Calculated properties

| formula | system | functional | remark | log10 of the net turnover frequency in s⁻¹ at 150 °C, neglecting competing reactions | log10 of the net turnover frequency in s⁻¹ at 250 °C, neglecting competing reactions | log10 of the net turnover frequency in s⁻¹ at 350 °C, neglecting competing reactions |
|---|---|---|---|---|---|---|
| a-SiO2 slab with 4.1 surface OH per nm² | reaction O-[C4H12NSi]* + Hf(NEtMe)4 → O-Hf(NEtMe)3* + [C4H12NSi]NEtMe (Hf(NEtMe)4 = tetrakis(ethylmethylamido)hafnium) at a full inhibitor layer of bis(dimethylamino)dimethylsilane (bound by SiMe2(NMe2)2 + H* → SiC4H12N* + C2H7N; 2.1 per nm²), 1.45 nm² surface unit cell, gas-phase pressure of 10 Pa | transition-state theory on optB88-vdW//r2SCAN+rVV10 | not checked against measurements; an unconfirmed saddle; one patch of a glass that a learned potential made; the separated products may be too high; the slab has a lower form; with estimated vibrations | -23.6 | -20.6 | -18.5 |